Calculated properties

When an O vacancy in an m-HfO<sub>2</sub>(010) stack contacted on both sides by Mo(110) electrodes (site in the monoclinic-phase HfO<sub>2</sub> film with 4 Hf bonds, 4.0 Å from the electrode's outermost plane at interface 1, 9.4×10¹³ cm⁻²) is calculated with hybrid DFT (HSE06) (remark: one site in one model), the Bader electrons gained by the electrode from the defect is -0.02 and the shortest Hf–Hf interatomic distance across the vacancy is 3.29 Å.

We ran DFT (r2SCAN) on N on O's site in a stack of amorphous HfO<sub>2</sub> between TiN(111) electrodes with 5.2 more O per nm² (distance to the outermost electrode plane 1.3 Å, interface 1, neighbours: 1 Hf, 3 Ti, sheet density 8.6×10¹³ cm⁻²) (remark: one site in one model) and found that its Bader electrons gained by the electrode from the defect is -0.28, its d<sub>min</sub> of the N atom (bond to Hf) is 2.04 Å and its net Bader charge of the N atom is -1.78 e.

We ran LAK on interstitial O in a stack of orthorhombic Hf0.5Zr0.5O2 between TiN(111) electrodes with 5.6 more O per nm² (5.5 Å from the electrode's outer plane at interface 1, in the orthorhombic Hf0.5Zr0.5O2, 6.3×10¹³ per cm²) (remark: one site in one model) and found that its Bader electrons gained by the electrode from the defect is -0.82 and its net Bader charge of the O atom is -1.30 e.

When interstitial H in an Ru(0001)-electroded amorphous SiO<sub>2</sub> stack with an areal O excess of 1.1 nm⁻² (interface 1, 6.2 Å from the electrode's outer plane, in the amorphous SiO<sub>2</sub> film, 10.5×10¹³ /cm²) is calculated with DFT (r2SCAN) (remark: one site in one model; the defect moves or rebonds away from this site), the Bader electrons gained by the electrode from the defect is -0.61, the net Bader charge of the H atom is -0.70 e and the d<sub>min</sub> of the H atom (bond to Si) is 1.46 Å.